Computed values

## monoclinic MoSi8W3 (#10)
PET-OMat-S (machine-learned potential) results
modulus of rigidity (Hill average): 159.4 GPa
VRH Young's modulus: 382.2 GPa
ν (Hill average): 0.199

## rhombohedral GaN4ScY2 (#160), (11-20) surface plane, 8.2 Å film
DFT-PBE results
ionisation energy: 3.11 eV

## orthorhombic Al2As3Ga2P (#38)
DFT-PBE results
calculated band gap: 1.09 eV

## tetragonal Al3Ru2 (#139), neutral Al vacancy (V_Al) (next to 9 Al and 5 Ru), 45-atom cell, Ru-rich
LAK results
remark: doubtful: it includes the strain energy of another functional's geometry
ΔE_f: 1.63 eV

## tetragonal GeSiW (#107), (110) surface plane, 11.5 Å film
rev-vdW-DF2 results
density of states within about 0.2 eV of the Fermi energy: 0.621 states/eV per atom

## hexagonal cadmium selenide, neutral Cd vacancy (V_Cd), 36-atom cell
PBE+D3(BJ) results
remark: doubtful
net spin magnetization integrated over the cell: 0.484 μ_B
highest spin moment of any atom: 0.091 μ_B

## monoclinic Ag2In5 (#12), (001) surface plane, 14.2 Å film
DFT-PBEsol results
density of states within about 0.2 eV of the Fermi energy: 0.441 states/eV per atom

## monoclinic HfS2Se2Ti (#6), free-standing 2D crystal, 1 layer
DFT-PBE results
work function φ: 5.37 eV

## trigonal Ge2Sn (#164), neutral Sn vacancy (V_Sn), 24-atom cell, Ge-rich
PET-OMat-S (machine-learned potential) results
ΔE_f: 2.28 eV

## cubic ClI3K4 (#229)
DFT-PBEsol results
B_0: 16 GPa

## TiO2 (P3221)
DFT-HSE06 results
calculated band gap: 5.07 eV
observed: TiO2 (anatase, I41/amd): band gap = 3.18 eV

## TiSb2 (I4/mcm), (101) surface, 4.3 Å film
DFT-r2SCAN results
remark: doubtful: it includes the strain energy of another functional's geometry
E_surf: 0.88 J/m2

## cubic Ge5Si3 (#215)
revPBE results
calculated band gap: 0.31 eV

## fluorite-type nickel disilicide, (110) surface plane, 15.2 Å film
DFT-r2SCAN results
density of states within about 0.2 eV of the Fermi energy: 0.240 states/eV per atom

## tetragonal PtRh (#123), (110) surface plane, 9.6 Å film
revPBE results
remark: doubtful: it includes the strain energy of another functional's geometry
E_surf: 1.87 J/m2

## Ga3AlP3As (R3m), neutral P-on-As antisite, 32-atom cell, from the pure elements
DFT-PBEsol results
ΔE_f: -0.25 eV

## MoReSe8W2, free-standing 2D crystal
DFT-PBEsol results
remark: doubtful
density of states within about 0.4 eV of the Fermi energy: 0.354 states/eV per atom
spin polarization ratio near the Fermi energy: 23.38 %

## orthorhombic cobalt monophosphide, (001) surface plane, 8.2 Å film
revPBE results
remark: doubtful: it includes the strain energy of another functional's geometry
E_surf: 1.26 J/m2

## Mg3ICl5 (P31m)
PET-OMAD-S+D3(BJ) (machine-learned potential) results
modulus of rigidity (Hill average): 12.49 GPa
VRH Young's modulus: 31.52 GPa
maximum zone-centre vibrational frequency of the computational cell: 338.5 1/cm
energy of mixing ΔE_mix (reference states: MgI2 and MgCl2, both in space group P-3m1): 19.66 meV atom⁻¹
ν (Hill average): 0.262

## monoclinic Cd3Cl8Zn (#12)
PBE+D3(BJ) results
lattice constant a: 16.01 angstrom
b: 3.780 angstrom
lattice constant c: 11.94 angstrom
ρ: 3.911 g/cm3
mean NN distance: 2.576 angstrom
β angle of the conventional unit cell: 126.3 °

## trigonal AlN2W (#156)
SevenNet-0 (machine-learned potential) results
elastic stiffness c44: 22.93 GPa
ν (Hill average): 0.392
polycrystalline longitudinal sound velocity: 5.269 km/s
aggregate shear-wave velocity V_S: 2.219 km/s
Debye temperature from elastic constants: 329.7 K

## tetragonal AlCuTi2 (#123)
DFT (LDA) results
density of states within about 0.4 eV of the Fermi energy: 0.927 states/eV per atom

## rhombohedral Co8Nb3Ta (#160)
DFT-PBEsol results
density of states within about 0.4 eV of the Fermi energy: 1.483 states/eV per atom

## orthorhombic Mo2W (#69)
DFT-PBE results
density of states within about 0.2 eV of the Fermi energy: 0.568 states/eV per atom
mean Fermi speed: 7.380 10⁵ m/s

## rhombohedral KBiS2 (potassium bismuth sulfide) (#166), neutral Bi vacancy (V_Bi), 28-atom cell
DFT-PBEsol results
remark: doubtful: the moment doesn't fit the electron count, so bands are partly filled on this k-mesh
net spin magnetization integrated over the cell: 2.761 μ_B
highest spin moment of any atom: 0.142 μ_B

## Al4Ga2TeSe5, sheet
PBE+D4 results
remark: doubtful
E_vac − E_CBM: 3.92 eV

## NiAgAl2 (R-3m)
DFT-PBE results
density of states within about 0.2 eV of the Fermi energy: 0.374 states/eV per atom
mean Fermi speed: 7.246 10⁵ m/s

## trigonal Ag2CdO4Ti (#164), Ti-site Ga (Ga_Ti), 1 in 4
MACE-MPA-0 (machine-learned potential) results
substitution energy: 2.77 eV

## rhombohedral N2Zr3 (#167), (0001) surface plane, 10.5 Å film
DFT (LDA) results
work function φ: 4.80 eV

## orthorhombic Co2Si2VW (#26), Co-site Ni (Ni_Co) (12-fold site), 12.5% Ni
DFT-PBEsol results
lattice constant a: 3.535 angstrom
b: 6.821 angstrom
lattice constant c: 5.970 angstrom
mean dopant-site bond length (CN = 12): 2.572 angstrom
ΔV/V (per-atom volumes): 0.200 %

## MgHgZn3S5 (R3m), (11-20) surface, 5.8 Å film
DFT-PBEsol results
ionisation energy: 5.88 eV

## rhombohedral Al2GaInSe6 (#146)
PBE0 results
calculated width of the largest electronic gap close to E_F: 1.784 eV
calculated occupied-unoccupied gap: 1.784 eV